Computed values

Formula  Space group  Method  Density of states within about 0.4 eV of the Fermi level [states/eV per atom]
Hf4SiN2  Cmcm  SG4  0.369